Cs3Ag3Sb2 (cesium silver antimonide) (R-3m), temperature: 600, doping: 19 / scattering in proportion to the density of states in PBEsol / Seebeck coefficient with 10¹⁹ electrons per cm³ at 600 K, with scattering in proportion to the density of states -244 μV/K / Seebeck coefficient with 10¹⁹ holes per cm³ at 600 K, with scattering in proportion to the density of states 462 μV/K
thallium indium diselenide (R3m), temperature: 600, doping: 19 / scattering in proportion to the density of states in r2SCAN with spin-orbit coupling / Seebeck coefficient with 10¹⁹ electrons per cm³ at 600 K, with scattering in proportion to the density of states -273 μV/K / Seebeck coefficient with 10¹⁹ holes per cm³ at 600 K, with scattering in proportion to the density of states 326 μV/K